Computed values

InAlO3 (space group P63/mmc); GGA-PBE; electron effective mass m* 0.28 m0
MoFeGa2Ge2 (space group P-4m2); LDA; average volume per atom 15.2 Å³/atom